Antisite Al on the B sublattice in CaAlO(BO3) [Ccc2] (in the growth that favours it most) was studied in r²SCAN with HSE06 band edges, where its E_form (E_F at midgap) equals 1.61 eV. Within r²SCAN+rVV10 with HSE06 band edges, a Li atom occupying a Zn lattice site in Cd2ZnTe2Se [Cmc2_1] (in the growth that favours it most) is found to have an E_form (E_F at midgap) of 0.07 eV.